Simulation summary

## glassy Ge₀.₃₂Te₀.₄Se₀.₂₈
r²SCAN+rVV10 results
remark: a learned potential made the glass
mass per unit volume: 4.93 g/cc

## glassy Al₀.₆₈P₀.₁₄Si₀.₁₁B₀.₀₇O₁.₆₉₅
r²SCAN+rVV10 results
remark: a learned potential made the glass
density (d): 2.781 g/cc
Young's modulus E: 102.703 GPa
cation coordination number (mean): 4.244
mean bond length: 1.724 angstrom
E_form: -3.001 eV/atom